Calculated properties

With PBE, we obtain for ZrGe2SiO8 (C2) (+3% isotropic strain within the (001) plane) an E_strain of 2.506 meV per atom and a half-trace of the in-plane stress tensor (compression negative) of 0.764 GPa.

With PET-OMat-S (machine-learned potential), we obtain for rock-salt PbSe (Fm-3m) (+1.6% biaxial strain in the (001) plane) an E_strain of 5.272 meV per atom and a half-trace of the in-plane stress tensor (compression negative) of 1.713 GPa.

Measurements on unstrained GaAs (zincblende, F-43m) find a density of 5.32 g/cm³ (300 K). Calculations on zincblende GaAs (F-43m) (+1.5% isotropic strain within the (001) plane) with PBE yield a mass per unit volume of 4.974 g/cm³, a ⟨dNN⟩ of 2.503 Å, a shortest As nearest-neighbour distance of 2.503 Å, a longest As–neighbour distance in the first coordination sphere of 2.503 Å and a strain perpendicular to the (001) plane of -1.234 %.

With SevenNet-0 (machine-learned potential), we obtain for TiTaCo6 (P4/mmm) (+3% uniaxial strain along [100]) an E_strain of 3.201 meV per atom and a stress along the uniaxial loading direction (positive for tension) of 3.045 GPa.

With EAM (force field), we obtain for MoCu (R-3m) a Voigt–Reuss–Hill shear modulus of 24.52 GPa, an aggregate Young's modulus Y (VRH) of 68.12 GPa, an elastic constant C11 of 164.0 GPa, an elastic constant C12 of 89.03 GPa, an elastic constant C13 of 62.25 GPa and an elastic constant C33 of 165.3 GPa.

With r2SCAN, we obtain for K2AgFeF6 (Fm-3m) (remark: not the ground state; doubtful) a reciprocal of the direction-averaged inverse hole effective mass of 1.417 mₑ.

With PBEsol, we obtain for MgCd4ZnS6 (P3m1) (+1.2% isotropic strain within the (10-10) plane) an electron band mass of 0.15 mₑ.

When unstrained TiN (face-centred cubic, Fm-3m) is measured, the density is 5.43 g/cm³. With LDA, we obtain for rocksalt TiN (Fm-3m) (-4.5% isotropic strain within the (001) plane) a mass per unit volume of 6.066 g/cm³, a ⟨dNN⟩ of 1.995 Å, a shortest N nearest-neighbour distance of 1.995 Å, a longest N–neighbour distance in the first coordination sphere of 2.129 Å and a strain perpendicular to the (001) plane of 1.918 %.

Calculations on Cs2Pb2Cl3Br3 (P-4m2) (+2% isotropic strain within the (001) plane) with PET-MAD-S 1.6 (machine-learned potential) yield a volume per atom of 40.6 Å3/atom.

With PBEsol, we obtain for Zr3TiO8 (P-4m2) an electron band mass of 1.20 mₑ.

With PET-OMat-S (machine-learned potential), we obtain for MgHg5Se3Te3 (P3m1) a lowest ω_opt(Γ) (< 0 if imaginary) of 15.00 cm-1.

Calculations on Ta2NbMoCo8 (P3m1) (-1.6% uniaxial strain parallel to [0001]) with PET-OMat-S (machine-learned potential) yield an E_strain of 2.781 meV per atom and a stress along the uniaxial loading direction (positive for tension) of -4.553 GPa.

Calculations on beta-K2CO3 (C2/c) (+1.5% uniaxial strain along [010]) with PBE yield an E_strain of 0.638 meV per atom and a stress along the uniaxial loading direction (positive for tension) of 0.730 GPa.

With PBEsol, we obtain for ScB2N3 (P3m1) a computed E_gap of 1.30 eV.

Calculations on PtAuSn8 (C222) (+2.4% (010) biaxial strain, out-of-plane dimension fixed) with PBE yield a ⟨dNN⟩ of 2.871 Å, a shortest Au nearest-neighbour distance of 2.966 Å and a longest Au–neighbour distance in the first coordination sphere of 2.970 Å.

Calculations on InGa2Al3N6 (P3m1) (-1% uniaxial strain parallel to [0001]) with PET-OMat-S (machine-learned potential) yield a volume per atom of 11.8 Å3/atom.